## Hf3Ni2IrH3 (#2)
r2SCAN results
volume: 12 Å³/atom

## CrMoBr6 (#84)
r2SCAN+rVV10 results
net magnetic moment: 0.0 μB/atom

## MnOsO4 (#12)
r2SCAN+U results
net magnetic moment: 0.0 μB/atom

## LaAsTe (#62), start: r²SCAN
G0W0 from r2SCAN results
least direct gap by G0W0 from r2SCAN: 0.46 eV
excess of the least direct gap over the band gap by G0W0 from r2SCAN: 0.02 eV